Computed values

Q: What does harmonic transition-state theory on RPBE//rev-vdW-DF2 give for loss of the cyclo-CCHCHCHCH ligand from Ir(cyclo-CCHCHCHCH)(C2H4)2* to the Ir(100) surface, leaving Ir(C2H4)2* (remark: an adsorbate's ring lies on the surface, and has nearly left its metal)?
A: The log10 of the forward rate constant in s⁻¹ at 200 °C is 8.1, the log10 of the forward rate constant in s⁻¹ at 300 °C is 8.9 and the log10 of the forward rate constant in s⁻¹ at 400 °C is 9.5.

Q: What does ωB97X-D3(BJ) give for the pre-reactive complex for gas-phase ligand exchange between InH(CH3)2 and BH3 to form InH2(CH3) and BH2CH3 (singlet)?
A: The r(B–C) for the bond made in the reaction is 3.74 angstrom and the Mayer bond order of the B–C bond formed in the reaction is 0.00.

Task: estimate the DD-PBE0 on HSE06 geometries result for a F–C defect pair (F_O–C_O) in bixbyite In2O3 [Ia-3, cubic] (charge 0, spin 1/2, about C1 symmetry) (remark: this charge is never the stable one).
Answer: total spin population on the C atoms 0.68 electrons, total spin population on the F atoms 0.01 electrons, total spin population on the In atoms 0.09 electrons and total spin population on the O atoms 0.22 electrons

Task: estimate the r²SCAN with half a core hole result for an O atom (neighbours Zn at 1.99 Å (which has 4 O), In at 2.18 Å (4 O), In at 2.24 Å (5 O), In at 2.31 Å (6 O)) in amorphous oxide with a metal composition of In:Ga:Zn = 2:1:2 (defect-free, quenched sample 6, 1 eV broadening, energy scale calibrated to ZnO's measured peak) (remark: not checked against measurements; a learned potential made the glass).
Answer: O K-edge absorption cross section at the 1st of 2 peaks 0.93 Mb and σ_peak (O K-edge, 2nd of 2 peaks) 1.12 Mb

Q: What does r2SCAN meta-GGA give for Zn on Si's site in diamond cubic Si [Fd-3m] (net spin 1 μB at charge -1 and 0 μB at charge -2) (remark: this level is far from its measurements; from an extrapolated curve; such barriers missed their lab check, and real ones can be far lower)?
A: The non-radiative electron-capture barrier by Marcus theory, starting from charge state -1 is 0.29 eV and the Marcus hole-capture barrier, q = -2 is 0.72 eV.

Q: What does HSE06 hybrid DFT give for N at an interstitial site (N_i) in rock-salt PbSe (remark: this charge state isn't settled)?
A: The nearest-neighbour N–Se distance, charge state +1 is 1.75 angstrom.

Task: estimate the r²SCAN+rVV10 result for a single Na adatom on monolayer 1T-SnS2 (remark: may depend on the cell and k-mesh).
Answer: nearest-neighbour distance to S at the preferred adsorption site 2.77 angstrom, height above the topmost atom of the clean surface at the most stable adsorption site 1.82 angstrom, Bader charge in the ground-state adsorption site 0.90 e and Hirshfeld spin moment (absolute value) of the adsorbed atom at its global-minimum adsorption site 0.00 μB

Q: What does r2SCAN meta-GGA give for an O atom (bonded to 3 In and 1 Zn; 3.24 Å from the defect) at an O vacancy (charge +2; the missing O was bonded to 2 In and 2 Zn; nearest metals Zn at 2.4 Å, In at 2.6 Å, Zn at 2.6 Å, In at 2.7 Å and In at 3.3 Å) in amorphous oxide with a metal composition of In:Ga:Zn = 5:1:3 (remark: such values missed their lab check; a learned potential made the glass; includes a lasting rearrangement of the glass)?
A: The nuclear quadrupole coupling constant C_Q of ¹⁷O is 1.61 MHz and the η_Q is 0.88.